First-principles data

* tetragonal W6Ta (I4/mmm): DFT (PBEsol) DOS within ~0.4 eV of E_F 0.397 states/eV per atom
* trigonal Al3PdLa3Si2 (P31m): DFT (PBEsol) DOS within ~0.4 eV of E_F 0.487 states/eV per atom
* cubic AlFe3 (Fm-3m), Li_Al center, substituted fraction x = 1/8: DFT (PBEsol) DOS within ~0.4 eV of E_F 1.064 states/eV per atom, spin polarization near the Fermi level -18.12 %, total spin magnetic moment of the cell 47.08 Bohr magnetons, largest atomic spin magnetic moment 2.336 Bohr magnetons
* tetragonal Ga2ZnIr3 (P4/mmm), Mg_Zn center, substituted fraction x = 1/4: r2SCAN meta-GGA DOS within ~0.4 eV of E_F 0.187 states/eV per atom
* β-YbLaS3: HISS DOS within ~0.4 eV of E_F 0.518 states/eV per atom
* cubic CoIrW6 (Pm-3), Au_Ir center, substituted fraction x = 1/4: DFT (PBEsol) DOS within ~0.4 eV of E_F 1.042 states/eV per atom, spin polarization near the Fermi level -5.19 %, largest atomic spin magnetic moment 0.515 Bohr magnetons
* orthorhombic Si4C3Ge (Pmm2), N_C center (site 2 of 2), 16.7% N substitution: LDA+SOC DOS within ~0.4 eV of E_F 0.150 states/eV per atom
* trigonal Mo3NbSSe7 (P3m1), Cl_S center, substituted fraction x = 1/4: rVV10 DOS within ~0.4 eV of E_F 0.330 states/eV per atom
* Y5RhAu4 (P4/mmm), neutral Y-on-Au antisite (8-fold site), 40-atom cell: r2SCAN+SOC DOS within ~0.4 eV of E_F 0.650 states/eV per atom
* orthorhombic La3CaSe4 (Cmmm), I_Se center (next to 2 Ca and 4 La), substituted fraction x = 1/16: r2SCAN+D3(BJ) DOS within ~0.4 eV of E_F 0.531 states/eV per atom
* Sr2PdIn2Sn4 (I4/mmm), Ba substituting for Sr, 1 in 8: DFT (PBEsol) DOS within ~0.4 eV of E_F 0.477 states/eV per atom
* orthorhombic GaCr3C (Cmcm), V_Ga^{×} center, 30-atom supercell: optPBE-vdW (remark: doubtful: the cells may be in different spin or electronic states, so their differences needn't come from the stated change) DOS within ~0.4 eV of E_F 0.984 states/eV per atom
* orthorhombic Al3Ni2Co6Rh (Fmmm), Rh_Co^{×} center (next to 4 Al, 4 Co, 2 Ni and 2 Rh), 36-atom supercell: r2SCAN meta-GGA (remark: doubtful: the cells may differ in a second way, such as a distortion that only some of them made, so their differences needn't come from the stated change) DOS within ~0.4 eV of E_F 0.703 states/eV per atom, spin polarization near the Fermi level -51.79 %
* monoclinic Pt2SnHfSe8 (C2/m), Hf_Pt^{×} center, 24-atom supercell: HSE06 hybrid DFT DOS within ~0.4 eV of E_F 0.108 states/eV per atom
* tetragonal FeCrRe8Si6 (I-42m): r2SCAN+SOC DOS within ~0.4 eV of E_F 0.633 states/eV per atom, largest atomic spin magnetic moment 2.279 Bohr magnetons, maximum absolute local orbital moment 0.082 Bohr magnetons, Re4CrSi3–Re4FeSi3 mixing energy (I4/mcm endmembers as reference) -3.416 meV atom⁻¹
* rhombohedral PbLa3C (R-3m): HISS DOS within ~0.4 eV of E_F 0.411 states/eV per atom
* MnSnIn4S8 (R3m): DFT-LDA (remark: not the ground state) DOS within ~0.4 eV of E_F 0.314 states/eV per atom, spin polarization near the Fermi level -55.18 %, largest atomic spin magnetic moment 1.499 Bohr magnetons
* Ti3Al7 (P-1), neutral Al-on-Ti antisite (next to 10 Al and 2 Ti), 30-atom cell: OFR2 DOS within ~0.4 eV of E_F 0.464 states/eV per atom
* cubic Nb26LaC27 (Fm-3m): SG4 DOS within ~0.4 eV of E_F 0.372 states/eV per atom
* GaMo2C MAX phase (P63/mmc): r2SCAN meta-GGA DOS within ~0.4 eV of E_F 0.555 states/eV per atom
* monoclinic WNbS2Se2 (C2/m): rVV10 DOS within ~0.4 eV of E_F 0.540 states/eV per atom, isotropic shear modulus μ (Hill approximation) 24.95 GPa, E_VRH 64.22 GPa, polycrystalline Poisson's ratio ν (Hill average) 0.287
* VZn2Ga (P4/mmm): rMS-RPBEl DOS within ~0.4 eV of E_F 0.332 states/eV per atom
* orthorhombic In3N2P (Cmc21), Pb_In center (site 3 of 3), substituted fraction x = 1/12: optB88-vdW DOS within ~0.4 eV of E_F 0.114 states/eV per atom
* trigonal SnPtPd (P31m), Pt_Sn^{×} center (next to 6 Pd and 3 Pt), 27-atom supercell: HSE06 hybrid DFT DOS within ~0.4 eV of E_F 0.313 states/eV per atom
* hexagonal RuCaO3 (P6322): r2SCAN meta-GGA DOS within ~0.4 eV of E_F 0.570 states/eV per atom
* cubic GaSc3 (Pm-3m): DFT-LDA DOS within ~0.4 eV of E_F 1.344 states/eV per atom
* orthorhombic AlZn3Ag4Ca2 (C222), Ga_Zn center (8-fold site), substituted fraction x = 1/9: HSE06 hybrid DFT (remark: doubtful) DOS within ~0.4 eV of E_F 0.330 states/eV per atom
* rhombohedral ZnCoRh2Sc4 (R-3m), La_Sc center (next to 1 Co, 4 Rh, 6 Sc and 3 Zn), substituted fraction x = 1/16: WC DOS within ~0.4 eV of E_F 0.576 states/eV per atom
* hexagonal Bi5HfLa3 (P63/mcm), Ta_Hf center, substituted fraction x = 1/4: DFT (PBEsol) DOS within ~0.4 eV of E_F 0.363 states/eV per atom
* tetragonal CuAgCo2 (I4/mmm): DFT (PBEsol) DOS within ~0.4 eV of E_F 1.134 states/eV per atom, spin polarization near the Fermi level -73.18 %, largest atomic spin magnetic moment 1.731 Bohr magnetons
* Mg3La4Zn (P4/mmm), neutral La vacancy (14-fold site), 32-atom cell: HSE06 hybrid DFT DOS within ~0.4 eV of E_F 0.859 states/eV per atom
* monoclinic SnTiS2Se2 (Cm), As_S center (site 3 of 3), substituted fraction x = 1/12: mBEEF DOS within ~0.4 eV of E_F 0.275 states/eV per atom